Calculated properties

DFT (PBE) run on rutile VO2, bismuth dopant on a vanadium site, 1-in-8 replacement finished: density of states within about 0.4 eV of the Fermi level = 0.439 states/eV per atom, spin polarisation near the Fermi level = 82.92 %, net spin moment of the cell = 6 μB, largest spin moment on one atom = 1.056 μB
PBE+D4 run on InGa2P2As (space group Imm2) finished: electron effective mass = 0.04 electron masses
HSEsol run on TiO2-II, (100) slab, 9.1 Å thick film finished: ionization energy = 8.90 eV; vs measured: TiO2 (phase not stated): ionisation energy = 7.3 eV
DFT (PBEsol) run on zinc blende SiC, neutral vacant silicon site, 54-atom supercell, C-rich conditions finished: formation energy = 7.17 eV